Compound, Case, Method, Remark, Lowest-energy charge state with the Fermi level at the valence-band maximum of orthorhombic HfO2 [e], Stable charge state (EF at CBM of orthorhombic HfO2) [e]
interstitial H near the interface of orthorhombic HfO2(100) on amorphous SiO2, "6.1 Å into the orthorhombic HfO2 from interface 2, bonded to 1 O at charge +1, bonded to 2 Hf at charge -1", HSE06, one site in one model; shallow levels aren't counted; its depth differs with its charge, 1, -1
an O vacancy near the interface of orthorhombic HfO2(100) on amorphous Al2O3, "2.8 Å into the orthorhombic HfO2 from interface 2, at a site bonded to 4 Hf", r2SCAN, one site in one model; shallow levels aren't counted; a nearby site is lower; a lower state of another sort isn't counted, 2, -2